Calculated properties

clean Pt(111) surface after uptake of 22.5 O atoms/nm², 0.80 nm² slab cell / r2SCAN+rVV10 (remark: a rebuilt layer, which a real surface needn't reach; from a provisional projection; r2SCAN+rVV10's magnetism here may be an artefact) / mean ICOHP in the starting surface of the platinum–platinum back bonds that remain intact, surface Pt subsequently bonded to 1 added O -1.04 eV / back-bond strength as mean ICOHP after modification, intact Pt–Pt bonds of surface Pt bonded to 1 added O -1.10 eV